DFT results

At the r2SCAN+rVV10//rev-vdW-DF2 level, the surface reaction SiF4(a) → SiF3(a) + F(a) on the Si termination of tetragonal MoSi2(112) in the presence of 14.5 preadsorbed F atoms per nm² (simulation cell of 1.24 nm² in the surface plane) (remark: not checked against measurements; the surface itself rearranges; the layer rearranges into a lower form than its reference; the layer rearranges into a higher form than its reference, and a lower one may exist; an adsorbed state may be short-lived; the layer has a lower arrangement that the search missed; may include a further rebuilding of the surface) shows a reaction energy with each species adsorbed separately of 0.80 eV.
According to RPBE//rev-vdW-DF2, the reaction Mo(cyclo[CCHCHCHCH])(Cp)* → Mo(Cp)* + cyclo[CCHCHCHCH]* on Mo(110) (remark: this method puts whole depositions too far uphill) has a reaction energy with each species adsorbed separately of 0.54 eV.
At the rev-vdW-DF2 level, HCOOH(ads) → HCOO(ads) + H(ads) on the Ir(211) surface (remark: not checked against measurements) shows a reaction energy with each species adsorbed separately of -1.20 eV.
At the r2SCAN+rVV10 level, the reaction butanal → C4H7O* + H* (by C-H scission) on Ru(0001) (clean surface) (lateral cell area: 1.01 nm²) (remark: not checked against measurements) shows a ΔE, separated reactants → adsorbed products, annealed surface of -2.26 eV.
At the HSE06-D3(BJ)//r2SCAN+rVV10 level, the reaction H* + H* → H2(g) (recombinative desorption) at the two atoms of the upper terrace's last dimer (Si-H and Ge-H) on otherwise adsorbate-free Si(001)-(2×1) slab containing rebonded SB steps (4.73 nm² slab cell) (remark: not checked against measurements; a structure isn't fully relaxed; its electronic state is in doubt; the steps were kept buckled, though a level form with spins is lower in some methods) shows a reaction energy ΔE before by-product desorption, products adsorbed of 1.74 eV.
At the r2SCAN+rVV10 level, the reaction Mo(CO)6 → Mo(CO)5* + CO* at a full inhibitor layer of trimethoxy(propyl)silane (bound by Si(nPr)(OMe)3 → SiC5H13O2* + CH2O* + ½ H2; 2.0 per nm²) on W(110) (clean surface) (lateral cell area: 1.48 nm²) (remark: not checked against measurements; other bonds change too; the inhibitors move aside, over an unknown barrier) shows a ΔE, separated reactants → adsorbed products of -1.92 eV.
At the RPBE//rev-vdW-DF2 level, the reaction CH3N(CH)CH3* → CH3N(C)CH3* + H* on Co(0001) (remark: not checked against measurements) shows a reaction energy with each species adsorbed separately of -0.93 eV.
According to rev-vdW-DF2, the rearrangement of Ti(NH3)Br2* into Ti(HBr)(NH2)Br* on the N/Ti termination of TiN(100) (remark: this method puts whole depositions too far uphill) has a reaction energy with each species adsorbed separately of 1.38 eV.